According to r2SCAN meta-GGA, neutral interstitial Ga (Gaᵢ) in Ag₂GaInSr (Imm2) (25-atom cell, chemical potentials of the pure elements) has a defect formation energy of 0.80 eV.

At the HSE06 hybrid DFT level, Hf substituting for Zr (14-fold site) in Zr3Pt5 (P4/mmm) (1 in 12) shows an electronic density of states near the Fermi level (within about 0.4 eV) of 0.341 states/eV per atom.